Simulation summary

Task: estimate the r²SCAN result for Ba₃Se₂Te in P-3m1.
Answer: heat of formation -2.29 eV per atom

Task: estimate the PBEsol+DMFT result for Ni5Al in Cmmm.
Answer: largest lasting magnetic moment of any d shell in the paramagnetic regime 0.189 μ_B, largest instantaneous d-shell moment m_inst 1.020 μ_B and mass enhancement factor 1.828

Q: What does r²SCAN give for Al₂B₃N₄P in Imm2 (remark: without LO-TO splitting)?
A: The highest-frequency Γ mode without LO–TO splitting is 1030 cm-1.

Q: What does HSE06 give for HgInSbSe in R3m (on the lattice of HgInAsSe)?
A: The calculated VBM–CBM gap is 0.00 eV.

Experiment gives Cu2ZnSiS4 (orthorhombic, wurtzite-derived, Pmn21) at ambient pressure a band gap of 3.04 eV.
Task: estimate the DSH result for orthorhombic copper zinc silicon sulfide (at 5 GPa).
Answer: calculated VBM–CBM gap 3.45 eV

Task: estimate the PBEsol result for BaCu₂Al in R-3m (+1.5% uniaxial strain along [0001]).
Answer: near-Fermi-level density of states (DOS, window half-width ≈ 0.2 eV) 0.515 states/eV per atom, mean magnitude of the group velocity on the Fermi surface 5.685 10⁵ m/s, strain energy E_s 0.992 meV atom⁻¹ and σ (uniaxial, tension positive) 1.073 GPa

In experiments on BN (F-43m), the band gap is 6.4 eV (cubic).
Q: What does LDA give for BN in F-43m?
A: The calculated VBM–CBM gap is 4.43 eV.

Q: What does HSE06 give for Hf₃STe₅ in P3m1 (remark: doubtful: it includes the strain energy of another functional's geometry)?
A: The heat of formation is -1.11 eV per atom.